DFT results

Q: What does r²SCAN give for the tantalum vanadium silicide TaVSi (space group P-62m)?
A: The states at the Fermi level per eV per atom of its element (Ta 5d) is 0.24, the states at the Fermi level per eV per atom of its element (V 3d) is 0.38 and the states at the Fermi level per eV per atom of its element (Si 3p) is 0.071.

Task: estimate the r2SCAN+rVV10 result for VTe2 (space group P-6m2).
Answer: states at the Fermi level per eV per atom of its element (V 3d) 0.33, states at the Fermi level per eV per atom of its element (Te 5s) 0.002 and states at the Fermi level per eV per atom of its element (Te 5p) 0.11

Task: estimate the r2SCAN+rVV10 result for La8P3SeS4 (space group R-3m).
Answer: states at the Fermi level per eV per atom of its element (La 5d) 0.50, states at the Fermi level per eV per atom of its element (La 4f) 0.094, states at the Fermi level per eV per atom of its element (P 3p) 0.059, states at the Fermi level per eV per atom of its element (Se 4p) 0.052 and states at the Fermi level per eV per atom of its element (S 3p) 0.047

Q: What does r²SCAN give for Ca2Ni3B6 (space group Cmmm)?
A: The states at the Fermi level per eV per atom of its element (Ca 3d) is 0.16, the states at the Fermi level per eV per atom of its element (Ni 3d) is 0.35 and the states at the Fermi level per eV per atom of its element (B 2p) is 0.21.

Q: What does r²SCAN give for the strontium copper phosphide SrCuP (space group P63/mmc)?
A: The states at the Fermi level per eV per atom of its element (Sr 4d) is 0.089, the states at the Fermi level per eV per atom of its element (Cu 3d) is 0.008 and the states at the Fermi level per eV per atom of its element (P 3p) is 0.023.

Q: What does r²SCAN give for the yttrium iridium boride Y3Ir5B2 (space group P4/mbm)?
A: The states at the Fermi level per eV per atom of its element (Y 4d) is 0.17, the states at the Fermi level per eV per atom of its element (Ir 5d) is 0.22 and the states at the Fermi level per eV per atom of its element (B 2p) is 0.11.

Q: What does r2SCAN+rVV10 give for intermetallic In2Bi (space group Immm)?
A: The states at the Fermi level per eV per atom of its element (In 5s) is 0.13, the states at the Fermi level per eV per atom of its element (In 5p) is 0.33, the states at the Fermi level per eV per atom of its element (Bi 6s) is 0.043 and the states at the Fermi level per eV per atom of its element (Bi 6p) is 0.52.

Q: What does r²SCAN give for intermetallic Y2Cu4Zn3Al (space group P-4m2)?
A: The states at the Fermi level per eV per atom of its element (Y 4d) is 1.07, the states at the Fermi level per eV per atom of its element (Cu 3d) is 0.11, the states at the Fermi level per eV per atom of its element (Zn 3d) is 0.013 and the states at the Fermi level per eV per atom of its element (Al 3p) is 0.80.

Q: What does r²SCAN give for Nb2V3Pt (space group P63/mmc)?
A: The states at the Fermi level per eV per atom of its element (Nb 4d) is 0.99, the states at the Fermi level per eV per atom of its element (V 3d) is 0.97 and the states at the Fermi level per eV per atom of its element (Pt 5d) is 0.41.

Q: What does r²SCAN give for intermetallic Sc2CoSn2 (space group Ibam)?
A: The states at the Fermi level per eV per atom of its element (Sc 3d) is 0.60, the states at the Fermi level per eV per atom of its element (Co 3d) is 0.44, the states at the Fermi level per eV per atom of its element (Sn 5s) is 0.015 and the states at the Fermi level per eV per atom of its element (Sn 5p) is 0.28.

Task: estimate the r²SCAN result for Pd14SbAs (space group Amm2).
Answer: states at the Fermi level per eV per atom of its element (Pd 4d) 0.79, states at the Fermi level per eV per atom of its element (Sb 5s) 0.11, states at the Fermi level per eV per atom of its element (Sb 5p) 0.33, states at the Fermi level per eV per atom of its element (As 4s) 0.15 and states at the Fermi level per eV per atom of its element (As 4p) 0.36

Q: What does r²SCAN give for Mg3Zn3Ga8 (space group Immm)?
A: The states at the Fermi level per eV per atom of its element (Zn 3d) is 0.013, the states at the Fermi level per eV per atom of its element (Ga 4s) is 0.11 and the states at the Fermi level per eV per atom of its element (Ga 4p) is 0.29.

Task: estimate the r²SCAN result for intermetallic MgPd9Al2 (space group P4/mmm).
Answer: states at the Fermi level per eV per atom of its element (Pd 4d) 0.86 and states at the Fermi level per eV per atom of its element (Al 3p) 0.14

Q: What does r²SCAN give for ordered SrGa1.5Al2.5 (space group Ibam)?
A: The states at the Fermi level per eV per atom of its element (Sr 4d) is 0.17, the states at the Fermi level per eV per atom of its element (Ga 4s) is 0.042, the states at the Fermi level per eV per atom of its element (Ga 4p) is 0.16 and the states at the Fermi level per eV per atom of its element (Al 3p) is 0.15.

Q: What does r²SCAN give for Li4CoH6 (space group P4/mnc)?
A: The states at the Fermi level per eV per atom of its element (Co 3d) is 0.32 and the states at the Fermi level per eV per atom of its element (H 1s) is 0.048.

Q: What does r²SCAN give for La6Ge2Bi (space group Immm)?
A: The states at the Fermi level per eV per atom of its element (La 5d) is 0.84, the states at the Fermi level per eV per atom of its element (La 4f) is 0.080, the states at the Fermi level per eV per atom of its element (Ge 4s) is 0.016, the states at the Fermi level per eV per atom of its element (Ge 4p) is 0.15, the states at the Fermi level per eV per atom of its element (Bi 6s) is 0.007 and the states at the Fermi level per eV per atom of its element (Bi 6p) is 0.090.